{"formula": "Si-I", "case": "substitutional N impurity next to a substitutional Sn impurity (N_Si–Sn_Si), charge -1, Cs but nearly C3v symmetry, local vibrational mode: the highest of 2", "xc": "RPBE at r2SCAN's lattice", "harmonic wavenumber for a supercell of 64 lattice sites with single-k-point sampling [cm⁻¹]": 646}
{"formula": "quartz (SiO2)", "sg": "#154", "case": "B-on-Si substitution next to interstitial Na (B_Si–Na_i), charge 0, C1 symmetry, local vibrational mode: the 3rd highest of 3, in a phonon gap", "xc": "r²SCAN", "remark": "its lab check passed, but had no case like this; may lie within the host's longitudinal optical band", "harmonic vibrational wavenumber [cm⁻¹]": 890, "harmonic vibrational frequency with the defect's ¹¹B replaced by ¹⁰B [cm⁻¹]": 919, "harmonic vibrational frequency ω after ²⁸Si-to-³⁰Si isotopic substitution of a nearby Si atom [cm⁻¹]": 887}